Simulation summary

compound & symmetry & case & theory & remark & result & measured \\
\hline
O3-potassium chromium disulfide & - & neutral S self-interstitial, 28-atom host supercell & PBE & - & computed largest eigenvalue gap in the neighborhood of the Fermi level 1.211 eV; computed E_LUMO − E_HOMO 1.211 eV & - \\
Fe2Co4Ni & - & (100) film, about 10 Å thick (on the ordered crystal's own axes) & PBE & - & magnetic moment 1.79 Bohr magnetons per atom & - \\
PbI2 & P42/mnm & - & HSE06@PBE & - & computed VBM–CBM gap 2.48 eV & PbI2 (P-3m1): band gap 2.6 eV (300 K) \\
trigonal Sn2GeSi(11-20) & P3m1, #156 & hydrogen-terminated film, 8.6 Å thick & PBE & - & E_surf with the bulk solid and H2 molecules as reference states 0.133 J/m² & - \\
hexagonal Mg2PCl & P-6m2, #187 & - & r2SCAN & - & lattice constant a 4.483 angstrom; length of lattice vector c 5.167 angstrom; volumetric mass density 2.124 g/cm³; avg. NN distance r_NN 2.583 angstrom; min. internuclear distance 2.583 angstrom & - \\
fluorite-type CoSi2 & Fm-3m & - & PW91 & doubtful: it includes the strain energy of another functional's geometry & E_form -0.43 eV/atom & formation enthalpy -24.6 kcal/mol (298 K) \\
AgAuS & Cmcm & (100) surface, 4.5 Å film & PBEsol & - & E_vac − E_CBM 3.14 eV & - \\
rhombohedral cadmium zinc telluride CdZnTe2(11-20) & R3m, #160 & 4.5 Å thick & PBE & - & γ_surf 0.16 J/m² & - \\
TiSiO4 & Cmmm & - & PBEsol & - & computed largest eigenvalue gap in the neighborhood of the Fermi level 1.105 eV; computed E_LUMO − E_HOMO 1.105 eV & - \\
hexagonal indium gallium aluminum oxide In2GaAlO6 & P-6m2, #187 & - & HSE06@PBE & - & computed largest eigenvalue gap in the neighborhood of the Fermi level 3.473 eV; computed E_LUMO − E_HOMO 3.473 eV & - \\
O1-nickel dioxide & - & two-dimensional structure, 3L & PET-OMat-S+D3(BJ) (machine-learned potential) & - & energy of cleavage 0.47 J/m² & - \\
magnesium zinc telluride MgZn2Te3 & - & (100)-oriented film, roughly 11 Å in thickness, a {110} face of the cubic parent, outermost tellurium substituted with selenium & r²SCAN+D3(BJ) & - & computed minimum vertical band gap 2.122 eV & - \\